We ran GGA-PBEsol on fluorite-type SrCl2 (space group Fm-3m) (-4.5% biaxial strain in the (001) plane) and found that its ρ is 3.392 g/cm^3, its ⟨dNN⟩ is 2.936 Å, its minimum first-shell distance around Cl is 2.936 Å, its maximum first-shell bond length around chlorine is 2.936 Å and its (001) out-of-plane strain is 2.970 %. In the lab, unstrained SrCl2 (cubic, Fm-3m) shows a density of 3.052 g/cm³ (298 K).